LaMn4Al8 [I4/mmm] by PW91 -> magnetic moment 0.7 μB/atom